Q: What does r2SCAN give for ZrPd2Zn3 (P4mm)?
A: The ε_2 at 0.5 eV excluding the intraband (Drude) term is 117, the ε_2 at 0.75 eV excluding the intraband (Drude) term is 55, the ε_2 at 1 eV excluding the intraband (Drude) term is 41, the ε_2 at 1.25 eV excluding the intraband (Drude) term is 23, the ε_2 at 1.5 eV excluding the intraband (Drude) term is 15 and the ε_2 at 2 eV excluding the intraband (Drude) term is 11.

Q: What does r2SCAN give for Zr2BeP (P21/m)?
A: The ε_2 at 0.5 eV excluding the intraband (Drude) term is 31, the ε_2 at 0.75 eV excluding the intraband (Drude) term is 20, the ε_2 at 1 eV excluding the intraband (Drude) term is 20, the ε_2 at 1.25 eV excluding the intraband (Drude) term is 19, the ε_2 at 1.5 eV excluding the intraband (Drude) term is 22 and the ε_2 at 2 eV excluding the intraband (Drude) term is 17.

Task: estimate the r2SCAN result for Mn2Co2Ni2InGa (P-4m2).
Answer: ε_2 at 0.5 eV excluding the intraband (Drude) term 16, ε_2 at 0.75 eV excluding the intraband (Drude) term 5.4, ε_2 at 1 eV excluding the intraband (Drude) term 6.6, ε_2 at 1.25 eV excluding the intraband (Drude) term 10, ε_2 at 1.5 eV excluding the intraband (Drude) term 14 and ε_2 at 2 eV excluding the intraband (Drude) term 21

Task: estimate the r2SCAN result for CaAg9Bi2 (R-3m).
Answer: ε_2 at 3 eV excluding the intraband (Drude) term 8.4 and ε_2 at 5 eV excluding the intraband (Drude) term 4.6

Q: What does r2SCAN give for Ta5Ga2Ge (I4/mcm)?
A: The ε_2 at 3 eV excluding the intraband (Drude) term is 19 and the ε_2 at 5 eV excluding the intraband (Drude) term is 11.

Task: estimate the r2SCAN result for Hf2AuZn6 (P-3m1).
Answer: ε_2 at 3 eV excluding the intraband (Drude) term 13 and ε_2 at 5 eV excluding the intraband (Drude) term 9.3

Task: estimate the r2SCAN result for BaCa4Ge3 (P4/mmm).
Answer: ε_2 at 3 eV excluding the intraband (Drude) term 12 and ε_2 at 5 eV excluding the intraband (Drude) term 6.2

Task: estimate the r2SCAN result for CaY2Sc (R3m).
Answer: ε_2 at 0.5 eV excluding the intraband (Drude) term 51, ε_2 at 0.75 eV excluding the intraband (Drude) term 45, ε_2 at 1 eV excluding the intraband (Drude) term 31, ε_2 at 1.25 eV excluding the intraband (Drude) term 25, ε_2 at 1.5 eV excluding the intraband (Drude) term 21 and ε_2 at 2 eV excluding the intraband (Drude) term 16